| Formula | Functional | Remark | Activation enthalpy at 298 K (one step, from separated reactants) [kJ/mol] |
|---|---|---|---|
| gas-phase reaction InMe2(OiPr) + HF → InMeF(OiPr) + CH4 | ωB97M(2)//PBE0-D3(BJ) | not checked against measurements; the barrier from the reactants' complex may be much higher | 24.9 |